DFT results

Compound & Symmetry & Method & Mixing enthalpy with respect to Cmc21 Ga$_{2}$S$_{3}$ and Cmc21 Ga$_{2}$Se$_{3}$ [meV per atom] \\
\hline
ordered Ga$_{2}$Se$_{0.5}$S$_{2.5}$ & Cm, monoclinic & vdW-DF3-opt1 & 7.594 \\